Simulation summary

| Compound | Case | Theory | d(Si–Si) at the TS (bond formed) [Å] | d(H–Si) at the TS (bond formed) [Å] | TS bond length of the Si–H bond that is cleaved [Å] | Lower bound on the imaginary frequency of the transition state [1/cm] |
|---|---|---|---|---|---|---|
| clean Si(001)-(2×1) under +3.0% biaxial strain | reaction SiH2Cl2(g) → SiHCl2* + H* (dissociative adsorption) at the two atoms of one dimer (bare Si and bare Si), A = 2.51 nm² per surface cell | r2SCAN+rVV10 | 2.95 | 1.67 | 1.61 | 82 |